DFT results

rev-vdW-DF2 run on atomic H adsorbed on Ru(0001) precovered with 7.5 CO per nm², 1.59 nm² cell finished: closest H(ads)–Ru(surf) contact = 1.85 Å
vdW-DF2 run on SiH4/RuO2(110), clean surface, molecular adsorption, coverage 0.85 nm⁻² (remark: at best metastable, as a reacted form is lower in r2SCAN+rVV10) finished: shortest bond length between an H atom of the adsorbate and an Ru atom of the surface = 1.79 Å
r2SCAN+rVV10 run on H2/RuAl(110), clean surface, molecular adsorption, coverage 1.00 nm⁻² (remark: partly dissociated, with a bond stretched by over 18%) finished: shortest bond length between an H atom of the adsorbate and an Ru atom of the surface = 1.69 Å, largest change in H-H bond length on adsorption = 0.226 Å